Simulation summary

With HSE, we obtain for a pair made of O at an interstitial site and a B atom occupying a Si lattice site in 4H-silicon carbide (4H polytype, charge 0, spin 1/2, on the hexagonal site of Si, about C1 symmetry, nucleus: C with 1 O at 1.44 Å and 3 Si at 1.86 to 1.88 Å, 3.62 Å from the atom with the most spin) an isotropic ¹³C hyperfine coupling a of 11.4 MHz, an axial ¹³C hyperfine coupling b (A∥ = a + 2b) of 3.46 MHz, a net spin on the atom (in its Voronoi cell) of 0.022 electrons, a net s spin on the atom (in its PAW sphere) of 0.002 electrons and a net p spin on the atom (in its PAW sphere) of 0.014 electrons.